Computed values

We ran DFT (PBE) on RbCaMn4Sb4 [P4/mmm] and found that its formation energy is -0.21 eV per atom.
We ran PBE+D3(BJ) on BeBrCl [Ima2, no. 46] (+2% [001] uniaxial strain) and found that its energy difference ΔE with respect to the unstrained lattice is 0.220 meV atom⁻¹ and its longitudinal stress in uniaxial tension (+) or compression (−) is 0.190 GPa.